Calculated properties

1. rock-salt LaSe (space group Fm-3m), (110) surface, ending in half a plane of LaSe over LaSe: r²SCAN+rVV10 outward shift δz of outer La atoms with respect to mid-slab -0.33 Å, outward shift δz of outer Se atoms with respect to mid-slab 0.10 Å
2. RbAu(100) slab (space group Pm3̄m), terminated by a half-occupied layer of Au, with Rb beneath: r2SCAN calculated E_gap at the surface 0.53 eV